ωB97M-V/SMD//B3LYP-D4 gives the aqueous-phase reaction of HF2⁻ and NH4⁺ with the silicon cluster model Si(SiH3)F2-SiH3 that breaks the Si–Si bond (explicit solvation by 3 extra waters, 1 molar etchant in preassociated form, associative channel) (remark: this method missed its lab check; the change with temperature is unreliable; rough, as its top isn't a saddle; B3LYP-D4 and ωB97M-V disagree, so the saddle may be misplaced) a Gibbs energy barrier at 80 °C (largest rise from the reactants or any minimum reached first) of 71.6 kJ/mol and a log10 of the Eyring rate per bond in s⁻¹ (80 °C, 1 mol/L of preassociated etchant) of 2.3. ωB97M-V/SMD//B3LYP-D4 predicts that the aqueous cleavage of the Si-Si bond of SiH-Si under the dimer of a nine-atom cage cut from Si(100) and capped with H (a cluster model of silicon) by HF (direct mechanism with no adduct intermediate, 3 additional explicit waters, etchant concentration 1 mol/L) (remark: this method missed its lab check; the change with temperature is unreliable; rough, as its top isn't a saddle) has a Gibbs energy barrier at 80 °C (largest rise from the reactants or any minimum reached first) of 124.0 kJ/mol and a log10 of the Eyring rate per bond in s⁻¹ (80 °C, 1 mol/L of etchant) of -5.5. ωB97M-V/SMD//B3LYP-D4 predicts that the aqueous oxidation of the Si-Ge bond of Si(GeH3)(OH)2-GeH3 (a cluster model of SiGe) by Cl2 (3 further explicit waters, etchant at 1 mol/L, one-step oxidation) (remark: this method missed its lab check; the change with temperature is unreliable; ωB97M-V's barriers for Ge and SiGe are far above those from measured etch rates) has a Gibbs energy barrier at 80 °C (largest rise from the reactants or any minimum reached first) of 89.4 kJ/mol and a log10 of the Eyring rate per bond in s⁻¹ (80 °C, 1 mol/L of etchant) of -0.4. ωB97M-V/SMD//B3LYP-D4 gives the reaction of HF2⁻(aq) with the low-k SiOCH model cluster SiF3-CH3 that cleaves the Si–C bond (4 additional explicit H₂O, etchant at 1 mol L⁻¹, associative reaction path) (remark: this method missed its lab check; the change with temperature is unreliable) a Gibbs energy barrier at 80 °C (largest rise from the reactants or any minimum reached first) of 118.6 kJ/mol and a log10 of the Eyring rate per bond in s⁻¹ (80 °C, 1 mol/L of etchant) of -4.7.